| compound | system | functional | sphere-integrated magnetic moment on the H after 3.13 fs [μB] | sphere-integrated magnetic moment on the H after 8.26 fs [μB] | sphere-integrated magnetic moment on the H after 16.69 fs [μB] | sphere-integrated magnetic moment on the H after 27.03 fs [μB] | sphere-integrated magnetic moment on the H after 38.65 fs [μB] | sphere-integrated magnetic moment on the H after 50.87 fs [μB] |
|---|---|---|---|---|---|---|---|---|
| Si(111), with one H on each top Si atom | recoil ejection of H from the surface, kick 50° from the outward normal at a random open azimuth to the H atom, which has 1 H-Si bond to the surface and is outermost, 1.15 nm² cell at 0 K, one trajectory after a recoil of 4.932 eV | r²SCAN molecular dynamics | 0.00 | 0.33 | 0.36 | 0.38 | 0.38 | 0.38 |